Simulation summary

formula; system; theory; remark; infrared band strength per cell for out-of-plane polarisation [km/mol]
(101) surface of α-cristobalite SiO₂ with 4.9 Q³ silanols/nm²; band of the antisymmetric Si-O stretch of O bonded to two Si (one mode per cell) at the reacting site after the step O-H* + SiH3(NiPr2) → O-SiH3* + HNiPr2, simulation cell of 1.6 nm²; GGA-PBEsol; "not checked against measurements; another conformer than in r2SCAN+rVV10; the product may have lower forms"; 260